Calculated properties

monoclinic La8FeCu2 [C2/m] by r2SCAN → nearest neighbours (La–Fe) 2.69 Å, nearest neighbours (La–Cu) 2.91 Å
NaPbMnCl6 [C2] by r2SCAN+U+rVV10 shifted to the HSE06 gap → calculated onset above band gap 0.14 eV, onset of direct absorption at 10 per μm 1.66 eV, direct absorption at 589 nm 14 per μm, efficiency of an ideal solar cell 0.5 μm thick by direct absorption 28.1 %
tetragonal TaMnPt2 [P4/mmm] by r2SCAN → unscreened plasma energy of free electrons 4.23 eV, least unscreened plasma energy over polarisations 4.01 eV, lowest plasmon 14.10 eV, sunlight absorbed by an opaque piece 43 %, daylight through a 10 nm film 14 %, width of hyperbolic range 0.00 eV
CuCrV4O12 [C2] by r2SCAN+U → effective density of valence states at 300 K 8.2e+20 per cm³, distance to the next valence band of its spin 0.40 eV, distance to the valence top of the other spin 0.11 eV
tetragonal HfPd6Bi [P4/mmm] by r2SCAN → nearest neighbours (Hf–Pd) 2.79 Å, nearest neighbours (Pd–Pd) 2.79 Å, nearest neighbours (Pd–Bi) 2.85 Å
SrMg3Ir [Pm-3m] by r2SCAN → interband ε2 (3 eV) 12, interband ε2 (5 eV) 3.8
Nb4CoNi [I422] by r2SCAN → colour CIELAB (L*) 82, colour CIELAB (a*) 1, colour CIELAB (b*) 2, colour CIELAB (C*) 3
monoclinic Ni6Ir2Si [C2/m] by r2SCAN → field gradient Vzz (Si) 3.42 ×10²¹ V/m², field gradient's asymmetry (Si) 0.08
Cs2SiTe4 [C2/m] by r2SCAN with spin–orbit coupling → valence spin splitting 0.00 meV, valence spin splitting coefficient α 0.00 eV Å, conduction spin splitting 0.00 meV, conduction spin splitting coefficient α 0.00 eV Å
hexagonal SrMg3Ir2 [P6/mmm] by r2SCAN → unscreened plasma energy of free electrons 3.57 eV, least unscreened plasma energy over polarisations 2.20 eV, lowest plasmon 6.25 eV, plasmonic quality −ε1/ε2 at 633 nm 0.04, sunlight absorbed by an opaque piece 42 %, daylight through a 10 nm film 28 %
PrCuCd [P-62m] by r2SCAN → formation energy -0.3 eV/atom
orthorhombic Rb4Au2SbP [Amm2] by r2SCAN+rVV10 → hole mass (along c) 1.6 m_e, hole mass (along b) 1.7 m_e, hole mass (along a) 2.6 m_e
rhombohedral Zr2CuZn16 [R3m] by r2SCAN → permittivity at 633 nm (ε1) 3.3, permittivity at 633 nm (ε2) 24
monoclinic Nb2RhTe4 [C2/m] by r2SCAN → unscreened plasma energy of free electrons 2.44 eV, least unscreened plasma energy over polarisations 2.36 eV, lowest plasmon 19.11 eV, sunlight absorbed by an opaque piece 53 %, daylight through a 10 nm film 28 %, width of hyperbolic range 0.00 eV
alpha-hafnium nitride bromide by r2SCAN+rVV10 → hole density of states mass 1.3 m_e, effective density of valence states at 300 K 3.8e+19 per cm³, distance to the next valence band 0.64 eV
monoclinic CaEu2Al2Ge4 [C2/m] by r2SCAN → magnetisation 0.80 T, spin polarisation at Fermi level 80 %
cubic Ba2InTeO6 [Fm-3m] by r2SCAN → field gradient Vzz (Ba) 0.00 ×10²¹ V/m², field gradient Vzz (In) 0.00 ×10²¹ V/m², field gradient Vzz (Te) 0.00 ×10²¹ V/m², field gradient Vzz (O) 11.9 ×10²¹ V/m², field gradient's asymmetry (O) 0.00, quadrupole coupling size (O) 7.37 MHz
tetragonal Sc3PdPt2 [P4/mmm] by r2SCAN → interband ε2 (0.5 eV) 13, interband ε2 (0.75 eV) 8.7, interband ε2 (1 eV) 9.9, interband ε2 (1.25 eV) 9.6, interband ε2 (1.5 eV) 7.1, interband ε2 (2 eV) 5.8
tetragonal RbK3Mn2F12 [P-4m2] by r2SCAN+U → electron density of states mass 6.0 m_e, effective density of conduction states at 300 K 3.7e+20 per cm³, distance to the next conduction band of its spin 0.06 eV, hole mass 14 m_e, hole density of states mass 13 m_e, effective density of valence states at 300 K 1.2e+21 per cm³
hexagonal Ca6GaN5 [P6_3/mcm] by r2SCAN → mean Bader basin volume (Ca) 13.8 Å³, mean Bader basin volume (Ga) 15.8 Å³, mean Bader basin volume (N) 21.9 Å³
orthorhombic CsTa2S4 [Pnnm] by r2SCAN+rVV10 → daylight through a 10 nm film 70 %, width of hyperbolic range 0.65 eV, mean interband ε2 from 800 to 2500 nm 0.05
orthorhombic manganese sulfate [Pmn2_1] by r2SCAN+U → quadrupole coupling size (S) 3.38 MHz, highest NQR line (S) 1.69 MHz
monoclinic C2H9AgN2O2 [P2_1/c] by r2SCAN+rVV10 → formation energy -0.5 eV/atom
tetragonal ZrAgSn2 [P4/nmm] by r2SCAN → field gradient Vzz (Zr) -0.33 ×10²¹ V/m², field gradient's asymmetry (Zr) 0.00, quadrupole coupling size (Zr) 1.40 MHz, highest NQR line (Zr) 0.420 MHz, field gradient Vzz (Ag) -0.57 ×10²¹ V/m², field gradient's asymmetry (Ag) 0.00